{"formula": "cubic metallic rhodium (Rh)", "sg": "Fm-3m, No. 225", "case": "rhodium vacancy at the edge dislocation with b = 1/2⟨110⟩, dislocation with b = 1/2⟨110⟩ lying along ⟨112⟩ in the (111) slip plane, defect–image distance 9.3 Å along the line", "xc": "PBEsol", "distance of its best site from the core's centre [Å]": 2.9, "excess Voronoi volume of its best site in the clean core [%]": -2.1}
{"formula": "bare Cu(111)", "case": "ordered monolayer of the amine C6H7N (R-NH2 → RNH2*, R = phenyl), 3.64 molecules per nm², 1 per cell", "xc": "r²SCAN+rVV10 on rev-vdW-DF2 geometries", "remark": "not checked against measurements", "reaction energy per molecule (from the uncoated surface and the gas, negative if favourable) [eV]": -1.02, "work function of the uncoated surface [eV]": 4.95}